beryllium oxide (P6_3mc), (0001) lamella of four cubic-stacked layers, two-interface total by r2SCAN (remark: not checked against measurements) => fault energy 153 mJ/m², fault energy before relaxation 156 mJ/m²